With r²SCAN, we obtain for neutral Vac_Nb in orthorhombic VNbO4 (Pmma) (supercell size: 24 atoms) a mean radial displacement of the defect's first coordination shell (positive outward) of 0.196 Å and a largest displacement of a host atom of 0.394 Å.
With GGA-PBEsol, we obtain for Si_Ni in L12 PtNi3 (on 1 of 24 sublattice sites) a lattice parameter a of 3.601 Å, a mean dopant-site bond length (CN = 12) of 2.541 Å and a relative change in mean atomic volume of -0.010 %.
With HSE, we obtain for a (11-20) slab of rhombohedral KIrF6 (R-3m) (11.4 Å thick) a conduction band minimum below the vacuum level of 7.02 eV.
Calculations on rhombohedral Ni3CdO7 (R-3) with GGA-PBEsol yield a reciprocal of the direction-averaged inverse hole effective mass of 7.228 m₀.
With r²SCAN, we obtain for the (311) surface of diamond cubic Si (Fd-3m) (16.4 Å film, hydrogen-capped) a conduction band minimum below the vacuum level of 3.81 eV.
Calculations on the (010) surface of BaScAuSe3 (P21/m) (6.1 Å film) with HISS yield a conduction band minimum below the vacuum level of 3.02 eV.
With LDA, we obtain for neutral V_N (next to 3 Al and 1 Ga) in tetragonal YGaAl6N8 (P-42m) (32-atom cell, chemical potentials of the pure elements) (remark: doubtful: it includes the strain energy of another functional's geometry) a defect formation enthalpy ΔHf of 5.91 eV.
Calculations on tetragonal Zr2MnCu (P4/mmm) with GGA-PBEsol yield a bulk elastic modulus of 145 GPa.
With SevenNet-0 (machine-learned potential), we obtain for NbMoCo4 (P-3m1) a Voigt–Reuss–Hill shear modulus of 40.40 GPa, a polycrystalline Young's modulus (Hill) of 114.1 GPa, a second-order elastic constant C11 of 285.2 GPa, a second-order elastic constant C12 of 178.2 GPa, a second-order elastic constant C13 of 181.9 GPa and a second-order elastic constant C33 of 292.0 GPa.
With HSE, we obtain for Ga_Sn in cubic Zr6AuSn (Pm-3) (on 1 of 4 sublattice sites) a ΔE_sub of 0.37 eV.
Calculations on the (110) surface of InAlAsSb (Pmn21) (11.2 Å film) with r²SCAN yield a conduction band minimum below the vacuum level of 3.82 eV.
With HISS, we obtain for neutral H_i in tetragonal NbVCu2Ge4 (P4mm) (supercell size: 32 atoms) a DOS within ~0.4 eV of EF of 0.157 states/eV per atom.